First-principles data

At the optB88-vdW//rev-vdW-DF2 level, Hdmap adsorbed on Ni/Si-terminated NiSi(010) (axes b < a < c) (Hdmap: 1-dimethylamino-2-propanol) (remark: the same calculation in rev-vdW-DF2 missed its lab check on binding energies) shows a harmonic-oscillator adsorption free energy at 10 Pa, 200 °C of 0.03 eV, a harmonic-oscillator adsorption free energy at 10 Pa, 300 °C of 0.32 eV and a harmonic-oscillator adsorption free energy at 10 Pa, 400 °C of 0.62 eV. According to ωB97M-V/SMD//B3LYP-D4 with no outer waters, the aqueous conversion of [Sb(C6H4O2)(OH)(H2O)] (seesaw, singlet, ligand bound by 2 phenolic O) to [Sb(C6H4O2)(OH)(H2O)2] (square pyramidal, singlet, ligand bound by 2 phenolic O) (balanced by liquid water; ligand, in any protonation state: catecholate) (remark: not checked against measurements) has a ΔG⦵ at 25 °C of 9.1 kJ/mol.